Compound	System	Functional	Remark	Work function [eV]
VSe2	sheet	AM05	-	5.02
CrTaS$_4$	ultrathin sheet	DFT-PBEsol	not the ground state	5.57
ordered ZrTe$_{1.5}$Se$_{0.5}$	ultrathin sheet	DFT-PBE	-	4.90
Nb3S4Se2	sheet	DFT-PBE	doubtful	5.78
VCl3	sheet, on the lattice of CrCl3	DFT-PBE	-	5.85
ordered MoS$_{1.5}$Se$_{0.5}$	ultrathin sheet, on the lattice of Sn2S3Se	DFT (LDA)	doubtful	5.60
SnZrS$_2$Te$_2$	ultrathin sheet	DFT (r2SCAN)	doubtful	5.19
ordered Hf$_{0.25}$Zr$_{0.25}$Ti$_{0.5}$Se$_2$	ultrathin sheet	DFT-PBE	doubtful	5.24